Computed values

With rVV10, we obtain for C18H12CuS12 (space group P-1) a formation energy of 0.00 eV per atom. With DFT (PBEsol), we obtain for CaTa2O6 (space group C2/m) a formation energy of -3.06 eV per atom. Calculations on CrMoPt6 (space group P-6m2) with DFT (LDA) (remark: doubtful: it includes the strain energy of another functional's geometry) yield a formation energy of -0.18 eV per atom. With LAK, we obtain for HfW3O8 (space group C222) (remark: doubtful: it includes the strain energy of another functional's geometry) a formation energy of -2.31 eV per atom. With SCAN, we obtain for W2Pt3 (space group I4/mmm) (remark: doubtful: it includes the strain energy of another functional's geometry) a formation energy of -0.33 eV per atom. Calculations on InAl3Se2Te4 (space group Imm2) with DFT (r2SCAN) yield a formation energy of -0.19 eV per atom. With DFT (PBEsol), we obtain for K2LaReN4 (space group I-4) a formation energy of -0.66 eV per atom. With rev-vdW-DF2, we obtain for MoSTe (space group R-3m) a formation energy of -0.43 eV per atom. Calculations on Bi3S4 (space group R-3m) with r2SCAN+rVV10 yield a formation energy of -0.38 eV per atom. With HSE06+D3(BJ), we obtain for Ti3PtS8 (space group P-3m1) (remark: doubtful: it includes the strain energy of another functional's geometry) a formation energy of -1.28 eV per atom. Calculations on BaCaZr2O6 (space group Amm2) with SevenNet-l3i5 (machine-learned potential) yield a formation energy of -3.17 eV per atom. Calculations on PtMoSe4 (space group C2/m) with rVV10 yield a formation energy of -0.24 eV per atom.